Relaxed structures from a DFT study of interstitial B at the coincidence interface of NiAl(110) with N-terminated wurtzite AlN(000-1)

They can include metastable forms and reference structures, such as a clean host or a free molecule. Learned potentials proposed many of the starting structures, and made any amorphous part.

A slab (Al98BN44Ni54, net moment 3.8 μB), relaxed in r2SCAN with the first 38 atoms held:
197
Lattice="0 8.0993 0 -11.4542 0 0 0 0 35.66" pbc="T T F"
N -9.78 0.406 13.835
N -4.585 1.871 13.835
N -7.696 2.583 13.781
N -10.831 3.317 13.76
N -2.509 4.079 13.802
N -5.62 4.825 13.829
N -8.712 5.543 13.826
N -0.382 6.274 13.809
N -3.549 7.023 13.772
N -6.683 7.758 13.758
N -1.451 1.138 13.863
Al -2.155 5.847 14.304
Al -3.206 0.655 14.429
Al -6.334 1.389 14.372
Al -9.443 2.183 14.405
Al -10.458 5.036 14.375
Al -5.301 6.611 14.374
Al -1.115 2.923 14.454
Al -4.247 3.633 14.496
Al -7.349 4.309 14.469
Al -8.4 7.311 14.474
Al -0.059 8.02 14.504
Ni -9.267 3.592 16.743
Ni -6.362 7.704 16.664
Ni -3.523 7.71 16.779
Al -7.821 1.606 16.923
Al -4.938 1.633 16.898
Al -2.098 1.623 16.938
Ni -6.432 3.643 16.889
Ni -0.684 3.629 16.87
Ni -3.584 3.658 16.941
Ni -9.199 7.661 16.92
Al -10.706 1.596 16.952
Al -10.674 5.668 17.004
Al -7.819 5.661 16.959
Al -4.978 5.652 16.973
Al -2.094 5.662 17.019
Ni -0.631 7.693 16.954
B -9.089 3.892 6.189
N -9.405 2.461 6.447
N -7.669 4.344 6.447
N -10.214 4.92 6.423
N -6.282 1.47 6.538
N -1.176 2.884 6.54
N -5.337 6.56 6.523
N -0.008 8.074 6.492
N -3.205 0.662 6.617
N -4.297 3.683 6.605
N -2.086 5.844 6.589
N -8.399 7.495 6.595
Al -0.257 6.309 6.849
Al -9.783 0.575 6.853
Al -1.397 1.12 6.9
Al -5.782 4.85 6.863
Al -3.608 6.966 6.937
Al -6.61 7.833 6.892
Al -4.605 1.872 6.977
Al -2.477 4.046 6.961
Al -7.599 2.535 7.058
Al -10.996 3.332 7.057
Al -8.705 5.8 7.091
N -5.669 4.774 8.83
N -0.367 6.251 8.819
N -9.774 0.464 8.85
N -1.463 1.102 8.882
N -4.536 1.871 8.91
N -2.525 4.096 8.898
N -3.517 7.004 8.883
N -6.653 7.767 8.915
N -7.702 2.612 8.95
N -10.844 3.347 8.95
N -8.737 5.6 8.96
Al -5.296 6.551 9.344
Al -0.057 8.046 9.344
Al -3.184 0.669 9.431
Al -6.298 1.419 9.409
Al -1.154 2.87 9.401
Al -4.264 3.641 9.425
Al -2.125 5.84 9.407
Al -8.406 7.381 9.424
Al -9.453 2.176 9.457
Al -7.381 4.375 9.459
Al -10.476 5.101 9.455
N -6.31 1.447 11.343
N -1.144 2.905 11.337
N -4.257 3.659 11.347
N -2.142 5.862 11.343
N -5.286 6.578 11.307
N -0.074 8.07 11.32
N -3.201 0.705 11.359
N -9.453 2.18 11.363
N -7.367 4.394 11.367
N -10.484 5.128 11.367
N -8.425 7.354 11.351
Al -3.548 7.041 11.843
Al -6.663 7.779 11.83
Al -9.796 0.425 11.905
Al -1.451 1.149 11.902
Al -4.576 1.897 11.892
Al -7.699 2.622 11.865
Al -10.847 3.357 11.856
Al -2.507 4.095 11.875
Al -5.623 4.84 11.903
Al -8.733 5.591 11.896
Al -0.396 6.323 11.883
Ni -9.24 1.586 18.946
Ni -6.389 1.63 18.948
Al -10.67 3.628 18.893
Al -7.84 3.628 18.891
Al -4.98 3.64 18.932
Al -2.098 3.641 18.926
Al -10.669 7.684 18.941
Al -7.789 7.687 18.893
Al -4.976 7.698 18.853
Al -2.121 7.695 18.911
Ni -3.549 1.633 18.977
Ni -0.672 1.609 18.973
Ni -6.403 5.649 19.004
Ni -9.223 5.662 18.997
Ni -3.56 5.671 18.974
Ni -0.651 5.666 18.977
Ni -9.248 3.633 20.929
Ni -0.658 3.637 20.934
Ni -6.388 7.688 20.926
Ni -3.546 7.69 20.931
Al -10.68 1.613 20.96
Al -7.822 1.609 20.961
Al -4.969 1.613 20.965
Al -2.101 1.614 20.971
Ni -6.405 3.638 20.971
Ni -3.535 3.642 20.969
Al -10.68 5.66 20.985
Al -7.826 5.663 21
Al -4.965 5.666 20.987
Al -2.097 5.665 20.98
Ni -9.239 7.687 20.975
Ni -0.668 7.69 20.959
Ni -9.254 1.596 22.975
Ni -6.393 1.619 22.971
Ni -3.541 1.618 22.976
Ni -0.655 1.602 22.976
Al -10.679 3.636 22.981
Al -7.843 3.633 22.989
Al -4.972 3.637 22.993
Al -2.075 3.64 22.985
Ni -6.396 5.645 23.005
Ni -9.265 5.672 23.029
Ni -3.532 5.652 22.997
Ni -0.65 5.671 23.011
Al -10.682 7.685 22.992
Al -7.809 7.686 22.999
Al -4.972 7.686 22.987
Al -2.109 7.684 22.986
Al -10.679 1.642 25.008
Al -7.815 1.607 24.989
Al -4.985 1.623 25.012
Al -2.111 1.611 24.951
Ni -9.237 3.635 25.023
Ni -6.437 3.647 25.034
Ni -3.533 3.646 24.987
Ni -0.629 3.636 25.029
Al -7.821 5.673 25.018
Al -4.976 5.672 25.018
Al -2.094 5.677 24.999
Ni -9.261 7.686 25.034
Ni -3.569 7.693 25.028
Ni -0.629 7.687 25.016
Al -10.677 5.626 25.076
Ni -6.394 7.695 25.058
Ni -9.27 1.586 26.931
Ni -0.711 1.635 26.917
Ni -3.509 1.614 26.969
Ni -6.427 1.668 27.029
Al -4.937 3.662 26.974
Al -2.095 3.667 26.963
Ni -9.183 5.714 27.023
Ni -6.44 5.67 27.038
Ni -3.54 5.714 27.007
Ni -0.679 5.694 27.029
Al -2.088 7.706 26.977
Ni -10.608 3.663 27.11
Al -10.638 7.696 27.112
Al -7.828 7.742 27.11
Al -5.035 7.718 27.13
Al -7.941 3.566 27.151
Al -10.779 1.824 28.825
Ni -6.197 3.733 28.889
Ni -3.487 3.685 28.912
Ni -0.831 3.694 28.883
Ni -3.461 7.733 28.909
Ni -0.74 7.74 28.894
Al -4.912 1.663 29.024
Al -10.663 5.523 28.967
Al -7.891 5.431 29.06
Al -4.91 5.719 29.1
Al -2.112 1.65 29.152
Al -2.1 5.724 29.172

A slab (Al98BN44Ni54, net moment 3.9 μB), relaxed in r2SCAN with the first 38 atoms held:
197
Lattice="0 8.0993 0 -11.4542 0 0 0 0 35.66" pbc="T T F"
N -9.78 0.406 13.835
N -4.585 1.871 13.835
N -7.696 2.583 13.781
N -10.831 3.317 13.76
N -2.509 4.079 13.802
N -5.62 4.825 13.829
N -8.712 5.543 13.826
N -0.382 6.274 13.809
N -3.549 7.023 13.772
N -6.683 7.758 13.758
N -1.451 1.138 13.863
Al -2.155 5.847 14.304
Al -3.206 0.655 14.429
Al -6.334 1.389 14.372
Al -9.443 2.183 14.405
Al -10.458 5.036 14.375
Al -5.301 6.611 14.374
Al -1.115 2.923 14.454
Al -4.247 3.633 14.496
Al -7.349 4.309 14.469
Al -8.4 7.311 14.474
Al -0.059 8.02 14.504
Ni -9.267 3.592 16.743
Ni -6.362 7.704 16.664
Ni -3.523 7.71 16.779
Al -7.821 1.606 16.923
Al -4.938 1.633 16.898
Al -2.098 1.623 16.938
Ni -6.432 3.643 16.889
Ni -0.684 3.629 16.87
Ni -3.584 3.658 16.941
Ni -9.199 7.661 16.92
Al -10.706 1.596 16.952
Al -10.674 5.668 17.004
Al -7.819 5.661 16.959
Al -4.978 5.652 16.973
Al -2.094 5.662 17.019
Ni -0.631 7.693 16.954
B -0.766 4.619 6.198
N -1.886 5.631 6.424
N -0.073 0.106 6.521
N -9.408 2.204 6.529
N -1.073 3.18 6.452
N -4.303 3.608 6.527
N -10.792 5.072 6.451
N -5.21 6.571 6.504
N -3.129 0.702 6.577
N -6.343 1.381 6.615
N -7.424 4.408 6.593
N -8.461 7.283 6.574
Al -9.806 0.495 6.913
Al -1.367 1.298 6.877
Al -5.589 4.838 6.894
Al -8.931 5.514 6.873
Al -3.469 6.953 6.855
Al -6.616 7.658 6.913
Al -4.58 1.892 6.959
Al -7.731 2.598 6.978
Al -10.722 3.264 7.061
Al -2.672 4.047 7.056
Al -0.389 6.555 7.068
N -1.462 1.206 8.846
N -8.79 5.533 8.816
N -3.462 7.012 8.825
N -9.765 0.394 8.898
N -4.576 1.823 8.896
N -7.666 2.609 8.913
N -2.52 4.086 8.948
N -5.644 4.808 8.878
N -6.678 7.745 8.865
N -10.827 3.344 8.955
N -0.406 6.332 8.956
Al -5.254 6.567 9.323
Al -0.072 0.014 9.412
Al -3.172 0.68 9.406
Al -6.32 1.396 9.423
Al -9.421 2.146 9.414
Al -4.283 3.613 9.407
Al -7.369 4.378 9.412
Al -8.424 7.299 9.398
Al -1.135 2.919 9.464
Al -10.508 5.114 9.455
Al -2.14 5.839 9.456
N -3.191 0.711 11.342
N -6.322 1.431 11.341
N -9.439 2.172 11.34
N -4.266 3.644 11.342
N -7.375 4.396 11.338
N -5.276 6.596 11.292
N -8.418 7.317 11.326
N -0.085 0.001 11.354
N -1.133 2.919 11.367
N -10.481 5.131 11.364
N -2.158 5.864 11.374
Al -6.668 7.766 11.837
Al -9.783 0.421 11.895
Al -1.456 1.166 11.929
Al -4.581 1.89 11.89
Al -7.698 2.626 11.86
Al -10.827 3.353 11.858
Al -2.521 4.095 11.885
Al -5.624 4.844 11.879
Al -8.733 5.574 11.909
Al -0.401 6.331 11.88
Al -3.548 7.054 11.856
Ni -9.24 1.586 18.945
Ni -6.389 1.63 18.948
Al -10.67 3.628 18.893
Al -7.841 3.628 18.891
Al -4.98 3.64 18.932
Al -2.098 3.641 18.926
Al -10.669 7.684 18.941
Al -7.789 7.687 18.893
Al -4.976 7.698 18.854
Al -2.121 7.695 18.911
Ni -3.549 1.633 18.977
Ni -0.672 1.609 18.973
Ni -6.403 5.649 19.003
Ni -9.223 5.662 18.996
Ni -3.56 5.671 18.974
Ni -0.651 5.666 18.976
Ni -9.248 3.633 20.929
Ni -0.658 3.637 20.934
Ni -6.388 7.688 20.927
Ni -3.546 7.691 20.931
Al -10.68 1.613 20.96
Al -7.822 1.609 20.961
Al -4.969 1.613 20.965
Al -2.101 1.614 20.971
Ni -6.405 3.638 20.971
Ni -3.535 3.642 20.97
Al -10.681 5.66 20.985
Al -7.826 5.663 21
Al -4.965 5.666 20.987
Al -2.097 5.666 20.98
Ni -9.239 7.687 20.976
Ni -0.668 7.69 20.96
Ni -9.254 1.596 22.975
Ni -6.393 1.619 22.971
Ni -3.541 1.618 22.976
Ni -0.655 1.602 22.976
Al -10.679 3.636 22.981
Al -7.843 3.634 22.989
Al -4.972 3.637 22.993
Al -2.075 3.641 22.985
Ni -6.396 5.645 23.006
Ni -9.265 5.672 23.029
Ni -3.532 5.652 22.997
Ni -0.65 5.671 23.011
Al -10.682 7.685 22.992
Al -7.809 7.686 23
Al -4.972 7.686 22.987
Al -2.109 7.684 22.986
Al -10.679 1.642 25.008
Al -7.815 1.607 24.989
Al -4.985 1.623 25.012
Al -2.111 1.611 24.951
Ni -9.237 3.635 25.023
Ni -6.437 3.647 25.034
Ni -3.533 3.646 24.987
Ni -0.629 3.636 25.029
Al -7.821 5.673 25.018
Al -4.976 5.672 25.018
Al -2.094 5.677 24.999
Ni -9.261 7.686 25.034
Ni -3.569 7.693 25.028
Ni -0.629 7.688 25.016
Al -10.677 5.626 25.076
Ni -6.394 7.695 25.058
Ni -9.27 1.587 26.932
Ni -0.711 1.636 26.917
Ni -3.509 1.614 26.969
Ni -6.427 1.669 27.029
Al -4.937 3.662 26.974
Al -2.095 3.667 26.963
Ni -9.183 5.715 27.023
Ni -6.439 5.67 27.038
Ni -3.54 5.714 27.007
Ni -0.679 5.694 27.029
Al -2.088 7.706 26.977
Ni -10.608 3.663 27.109
Al -10.638 7.697 27.112
Al -7.828 7.742 27.11
Al -5.035 7.718 27.13
Al -7.941 3.567 27.151
Al -10.779 1.824 28.825
Ni -6.197 3.733 28.889
Ni -3.488 3.685 28.912
Ni -0.831 3.695 28.883
Ni -3.461 7.733 28.909
Ni -0.74 7.74 28.895
Al -4.913 1.663 29.024
Al -10.663 5.523 28.967
Al -7.891 5.432 29.06
Al -4.91 5.719 29.1
Al -2.112 1.65 29.152
Al -2.1 5.724 29.172

A slab (Al98BN44Ni54, net moment 3.9 μB), relaxed in r2SCAN with the first 38 atoms held:
197
Lattice="0 8.0993 0 -11.4542 0 0 0 0 35.66" pbc="T T F"
N -9.78 0.406 13.835
N -4.585 1.871 13.835
N -7.696 2.583 13.781
N -10.831 3.317 13.76
N -2.509 4.079 13.802
N -5.62 4.825 13.829
N -8.712 5.543 13.826
N -0.382 6.274 13.809
N -3.549 7.023 13.772
N -6.683 7.758 13.758
N -1.451 1.138 13.863
Al -2.155 5.847 14.304
Al -3.206 0.655 14.429
Al -6.334 1.389 14.372
Al -9.443 2.183 14.405
Al -10.458 5.036 14.375
Al -5.301 6.611 14.374
Al -1.115 2.923 14.454
Al -4.247 3.633 14.496
Al -7.349 4.309 14.469
Al -8.4 7.311 14.474
Al -0.059 8.02 14.504
Ni -9.267 3.592 16.743
Ni -6.362 7.704 16.664
Ni -3.523 7.71 16.779
Al -7.821 1.606 16.923
Al -4.938 1.633 16.898
Al -2.098 1.623 16.938
Ni -6.432 3.643 16.889
Ni -0.684 3.629 16.87
Ni -3.584 3.658 16.941
Ni -9.199 7.661 16.92
Al -10.706 1.596 16.952
Al -10.674 5.668 17.004
Al -7.819 5.661 16.959
Al -4.978 5.652 16.973
Al -2.094 5.662 17.019
Ni -0.631 7.693 16.954
B -5.97 3.14 6.188
N -6.278 1.702 6.447
N -4.542 3.594 6.439
N -7.091 4.153 6.408
N -3.156 0.725 6.519
N -9.512 2.135 6.537
N -10.421 5.096 6.497
N -5.275 6.733 6.543
N -1.177 2.934 6.601
N -2.212 5.808 6.586
N -8.336 7.327 6.573
N -0.096 8.004 6.613
Al -8.68 5.478 6.845
Al -10.797 3.366 6.903
Al -2.684 4.04 6.878
Al -0.368 6.183 6.92
Al -3.551 7.12 6.924
Al -6.576 7.924 6.881
Al -9.788 0.418 6.958
Al -1.484 1.123 6.976
Al -4.469 1.785 7.05
Al -7.875 2.573 7.051
Al -5.596 5.074 7.057
N -2.545 4.062 8.825
N -8.669 5.535 8.809
N -9.791 0.347 8.894
N -1.418 1.135 8.909
N -4.573 1.87 8.943
N -7.721 2.612 8.942
N -10.851 3.338 8.892
N -5.614 4.853 8.939
N -0.423 6.273 8.873
N -3.507 7.026 8.919
N -6.674 7.834 8.852
Al -10.453 5.098 9.335
Al -3.17 0.685 9.427
Al -9.484 2.135 9.398
Al -1.126 2.901 9.414
Al -7.347 4.367 9.449
Al -2.164 5.825 9.406
Al -5.28 6.631 9.39
Al -8.39 7.299 9.398
Al -0.077 8.025 9.439
Al -6.33 1.451 9.456
Al -4.269 3.639 9.453
N -9.463 2.162 11.331
N -1.14 2.92 11.337
N -10.466 5.127 11.307
N -2.152 5.845 11.345
N -5.295 6.615 11.33
N -8.413 7.325 11.325
N -3.191 0.719 11.361
N -6.324 1.451 11.362
N -4.252 3.659 11.36
N -7.366 4.389 11.36
N -0.083 8.065 11.362
Al -10.833 3.362 11.838
Al -3.54 7.052 11.842
Al -9.788 0.412 11.899
Al -1.45 1.162 11.918
Al -4.576 1.897 11.899
Al -7.719 2.625 11.864
Al -2.508 4.093 11.896
Al -5.624 4.853 11.896
Al -8.734 5.575 11.896
Al -0.394 6.298 11.87
Al -6.675 7.785 11.856
Ni -9.24 1.586 18.945
Ni -6.389 1.63 18.948
Al -10.67 3.628 18.893
Al -7.841 3.628 18.891
Al -4.98 3.64 18.932
Al -2.098 3.641 18.926
Al -10.669 7.684 18.941
Al -7.789 7.687 18.893
Al -4.976 7.698 18.854
Al -2.121 7.695 18.911
Ni -3.549 1.633 18.977
Ni -0.672 1.609 18.973
Ni -6.403 5.649 19.003
Ni -9.223 5.662 18.996
Ni -3.56 5.671 18.974
Ni -0.651 5.666 18.976
Ni -9.248 3.633 20.929
Ni -0.658 3.637 20.934
Ni -6.388 7.688 20.927
Ni -3.546 7.69 20.931
Al -10.68 1.612 20.96
Al -7.822 1.609 20.961
Al -4.969 1.613 20.965
Al -2.101 1.614 20.971
Ni -6.405 3.638 20.971
Ni -3.535 3.642 20.97
Al -10.68 5.66 20.985
Al -7.826 5.663 21
Al -4.965 5.666 20.987
Al -2.097 5.665 20.98
Ni -9.239 7.687 20.976
Ni -0.668 7.69 20.96
Ni -9.254 1.596 22.976
Ni -6.393 1.619 22.971
Ni -3.541 1.618 22.976
Ni -0.655 1.602 22.976
Al -10.679 3.636 22.981
Al -7.843 3.633 22.989
Al -4.972 3.637 22.993
Al -2.075 3.64 22.985
Ni -6.396 5.645 23.006
Ni -9.265 5.672 23.029
Ni -3.532 5.652 22.997
Ni -0.65 5.671 23.011
Al -10.682 7.685 22.992
Al -7.809 7.686 23
Al -4.972 7.686 22.987
Al -2.109 7.684 22.986
Al -10.679 1.642 25.008
Al -7.815 1.607 24.989
Al -4.985 1.622 25.012
Al -2.111 1.611 24.951
Ni -9.237 3.634 25.023
Ni -6.437 3.647 25.034
Ni -3.533 3.646 24.987
Ni -0.629 3.636 25.029
Al -7.821 5.673 25.018
Al -4.976 5.671 25.018
Al -2.094 5.676 24.999
Ni -9.261 7.686 25.034
Ni -3.569 7.693 25.028
Ni -0.629 7.687 25.016
Al -10.677 5.626 25.076
Ni -6.394 7.695 25.058
Ni -9.27 1.586 26.932
Ni -0.711 1.635 26.917
Ni -3.509 1.613 26.969
Ni -6.427 1.668 27.029
Al -4.937 3.661 26.974
Al -2.095 3.667 26.963
Ni -9.183 5.714 27.022
Ni -6.44 5.67 27.038
Ni -3.54 5.714 27.007
Ni -0.679 5.693 27.029
Al -2.088 7.706 26.977
Ni -10.608 3.663 27.11
Al -10.638 7.696 27.112
Al -7.828 7.742 27.111
Al -5.035 7.718 27.13
Al -7.941 3.566 27.151
Al -10.779 1.823 28.825
Ni -6.197 3.732 28.888
Ni -3.488 3.685 28.912
Ni -0.831 3.694 28.883
Ni -3.461 7.733 28.909
Ni -0.74 7.74 28.895
Al -4.913 1.663 29.024
Al -10.663 5.523 28.967
Al -7.891 5.432 29.06
Al -4.91 5.719 29.1
Al -2.112 1.65 29.152
Al -2.1 5.723 29.172

A slab (Al98BN44Ni54, net moment 6.8 μB), relaxed in r2SCAN with the first 38 atoms held:
197
Lattice="0 8.0993 0 -11.4542 0 0 0 0 35.66" pbc="T T F"
N -9.78 0.406 13.835
N -4.585 1.871 13.835
N -7.696 2.583 13.781
N -10.831 3.317 13.76
N -2.509 4.079 13.802
N -5.62 4.825 13.829
N -8.712 5.543 13.826
N -0.382 6.274 13.809
N -3.549 7.023 13.772
N -6.683 7.758 13.758
N -1.451 1.138 13.863
Al -2.155 5.847 14.304
Al -3.206 0.655 14.429
Al -6.334 1.389 14.372
Al -9.443 2.183 14.405
Al -10.458 5.036 14.375
Al -5.301 6.611 14.374
Al -1.115 2.923 14.454
Al -4.247 3.633 14.496
Al -7.349 4.309 14.469
Al -8.4 7.311 14.474
Al -0.059 8.02 14.504
Ni -9.267 3.592 16.743
Ni -6.362 7.704 16.664
Ni -3.523 7.71 16.779
Al -7.821 1.606 16.923
Al -4.938 1.633 16.898
Al -2.098 1.623 16.938
Ni -6.432 3.643 16.889
Ni -0.684 3.629 16.87
Ni -3.584 3.658 16.941
Ni -9.199 7.661 16.92
Al -10.706 1.596 16.952
Al -10.674 5.668 17.004
Al -7.819 5.661 16.959
Al -4.978 5.652 16.973
Al -2.094 5.662 17.019
Ni -0.631 7.693 16.954
N -6.326 1.444 6.545
N -4.243 3.665 6.54
N -10.492 5.133 6.515
N -0.078 8.073 6.5
N -3.202 0.723 6.624
N -9.449 2.194 6.629
N -1.124 2.918 6.631
N -7.366 4.394 6.618
N -2.156 5.873 6.639
N -5.283 6.605 6.553
N -8.406 7.347 6.625
Al -9.85 0.407 6.948
Al -1.403 1.105 6.947
Al -4.622 1.936 6.92
Al -5.57 4.858 6.919
Al -0.35 6.331 6.904
Al -6.606 7.797 6.928
Al -7.655 2.588 6.961
Al -10.818 3.434 6.965
Al -2.547 4.087 6.973
Al -8.801 5.559 6.952
Al -3.588 7.039 6.977
N -9.772 0.4 8.892
N -1.465 1.147 8.892
N -4.56 1.859 8.894
N -7.714 2.622 8.901
N -10.828 3.327 8.91
N -2.482 4.087 8.911
N -5.63 4.804 8.892
N -8.729 5.556 8.895
N -0.418 6.29 8.902
N -3.518 7.028 8.92
N -6.675 7.759 8.903
Al -3.197 0.696 9.441
Al -6.317 1.422 9.38
Al -9.447 2.153 9.433
Al -1.122 2.892 9.439
Al -4.247 3.627 9.395
Al -7.361 4.376 9.434
Al -10.489 5.109 9.389
Al -2.142 5.844 9.442
Al -5.292 6.57 9.381
Al -8.406 7.314 9.431
Al -0.08 8.052 9.394
N -6.322 1.446 11.326
N -9.449 2.172 11.346
N -4.25 3.654 11.337
N -10.48 5.123 11.338
N -5.29 6.594 11.326
N -8.425 7.333 11.349
N -0.082 8.081 11.344
N -3.198 0.718 11.366
N -1.13 2.911 11.353
N -7.366 4.388 11.355
N -2.156 5.861 11.37
Al -6.671 7.783 11.837
Al -9.792 0.419 11.904
Al -1.453 1.158 11.92
Al -4.584 1.901 11.886
Al -7.701 2.623 11.862
Al -10.831 3.359 11.855
Al -2.51 4.093 11.883
Al -5.62 4.838 11.889
Al -8.735 5.574 11.894
Al -0.396 6.315 11.871
Al -3.549 7.052 11.851
Al -10.671 3.624 18.887
Al -7.841 3.623 18.886
Al -4.979 3.636 18.931
Al -2.098 3.638 18.921
Al -10.669 7.684 18.945
Al -7.793 7.685 18.9
Al -4.977 7.697 18.859
Al -2.118 7.694 18.914
Ni -9.241 1.582 18.957
Ni -6.391 1.623 18.956
Ni -3.546 1.628 18.98
Ni -0.67 1.605 18.98
Ni -6.404 5.646 19
Ni -9.224 5.657 18.986
Ni -3.559 5.67 18.972
Ni -0.65 5.664 18.969
Ni -9.254 3.633 20.914
Ni -0.658 3.637 20.922
Ni -6.391 7.687 20.942
Ni -3.538 7.694 20.937
Al -10.683 1.609 20.978
Al -7.834 1.605 20.974
Al -4.969 1.611 20.969
Al -2.087 1.612 20.983
Ni -6.408 3.634 20.963
Ni -3.526 3.637 20.965
Al -10.686 5.66 20.975
Al -7.828 5.663 20.987
Al -4.96 5.666 20.979
Al -2.097 5.666 20.974
Ni -9.249 7.68 20.999
Ni -0.663 7.688 20.974
Ni -9.277 1.603 23.025
Ni -6.406 1.624 22.977
Ni -3.527 1.618 22.973
Ni -0.636 1.602 23.031
Al -10.695 3.637 22.959
Al -7.844 3.637 22.962
Al -4.965 3.638 22.969
Al -2.072 3.636 22.983
Ni -9.272 5.68 22.995
Ni -6.393 5.661 22.981
Ni -3.525 5.658 22.992
Ni -0.658 5.678 22.998
Al -10.681 7.691 23.026
Al -7.82 7.692 23.015
Al -4.969 7.687 22.987
Al -2.1 7.687 22.997
Ni -9.266 3.665 24.923
Al -7.835 1.599 25.019
Al -4.969 1.598 24.98
Al -2.117 1.595 24.974
Ni -6.417 3.629 24.978
Ni -3.543 3.635 24.974
Ni -0.634 3.621 25.018
Al -7.821 5.671 24.987
Al -4.984 5.654 25.012
Al -2.089 5.659 24.996
Ni -3.565 7.666 25.027
Al -10.685 5.633 25.051
Ni -9.258 7.689 25.094
Ni -6.398 7.682 25.055
Ni -0.624 7.697 25.051
Al -10.634 1.654 25.165
Al -7.944 3.635 26.928
Ni -6.378 1.581 27.018
Ni -3.561 1.553 26.988
Ni -0.795 1.585 26.982
Al -4.949 3.614 26.962
Al -2.118 3.622 26.951
Ni -3.536 5.644 27
Ni -0.654 5.627 27.012
Ni -9.223 5.678 27
Al -2.108 7.64 26.997
Ni -10.587 3.547 27.07
Ni -6.453 5.588 27.055
Al -5.015 7.624 27.125
Al -7.784 7.612 27.151
Al -10.636 7.681 27.155
Ni -8.996 1.509 27.283
B -7.644 2.099 28.507
Al -10.749 1.768 28.851
Ni -6.336 3.479 28.867
Ni -3.539 3.583 28.904
Ni -0.86 3.582 28.864
Ni -3.492 7.623 28.938
Ni -0.769 7.652 28.903
Al -10.689 5.385 28.957
Al -4.922 1.535 29.089
Al -7.964 5.217 29.073
Al -4.957 5.589 29.074
Al -2.133 1.549 29.178
Al -2.113 5.622 29.162
